Calculated properties

LiNbO3 in C2/m, +0.8% uniaxial strain along [100] by MACE-MPA-0 (machine-learned potential) => elastic strain energy 0.300 meV/atom, uniaxial stress (tension positive) 1.002 GPa
IMgScSe2 in I-4m2, No. 119, at 1.5 GPa by LDA => V/N 27 A^3/atom
AuCu2In2 in P3m1, No. 156, under biaxial strain of +2% in the (10-10) plane by PBEsol => density of states within about 0.2 eV of the Fermi energy 0.253 states/eV per atom, elastic strain energy 6.586 meV/atom, average in-plane normal stress (+ tensile, − compressive) 3.049 GPa
Mn2HgCd in Fm-3m, -2.4% uniaxial strain along [111] by LDA => net magnetization 0.0 μB/atom
rutile stannic oxide by PBEsol => E_form -1.8 eV/atom [experiment: formation enthalpy -577.6 kJ/mol, or -1.995 eV/atom (tetragonal, 298.15 K)]
ZnO in R-3m, on the lattice of NiO by CHGNet 0.3.0 (machine-learned potential) => ω_max(Γ) of the simulation cell 579.3 cm^-1
CoRuSi4 in R-3m, No. 166, at 20 GPa by MACE-MPA-0 (machine-learned potential) => V/N 13 A^3/atom
cubic perovskite potassium bismuthate by PBE => E_form -1.1 eV/atom
L12 MnNi3 by TPSS => calculated electronic band gap 0.0 eV [experiment: band gap 0 eV (ordered fcc, metallic, no gap)]
Cl3Mn2N3Y2 in P-6m2, No. 187 by PBE+U => calculated electronic band gap 0.0 eV
PPbSbZn in Pmm2, No. 25 by PBE (remark: doubtful) => density of states within about 0.2 eV of the Fermi energy 0.177 states/eV per atom
O8ScSi2Ta in I-4m2, No. 119 by MACE-MPA-0+D3(BJ) (machine-learned potential) => VRH shear modulus G 98.73 GPa, Young's modulus (Voigt–Reuss–Hill average) 256.8 GPa, elastic stiffness constant C11 386.0 GPa, elastic stiffness constant C12 83.46 GPa, elastic stiffness constant C13 137.3 GPa, elastic stiffness constant C33 465.8 GPa
WMoN2 in Pmm2, +1.5% uniaxial strain along [010] by r²SCAN => a-axis lattice constant 2.849 angstrom, b-axis lattice constant 2.916 angstrom, cell length c 4.942 angstrom, ρ 12.45 g/cm^3, mean nearest-neighbour (NN) spacing 2.179 angstrom, minimum first-shell coordination distance d_min of W 2.159 angstrom
BiHf2NaO6 in Fm-3m, No. 225 by SevenNet-l3i5 (machine-learned potential) => E_form -2.5 eV/atom
Al4InN6Sc in Cm, No. 8 by MACE-MPA-0 (machine-learned potential) => VRH shear modulus G 75.87 GPa, Young's modulus (Voigt–Reuss–Hill average) 196.0 GPa
ordered Cd0.5Zn0.5S in P3m1, No. 156, +1.5% [1-100] uniaxial strain by PBE (remark: doubtful) => ⟨ε_∞⟩ 6.038, zero-frequency electronic refractive index (directional average) 2.457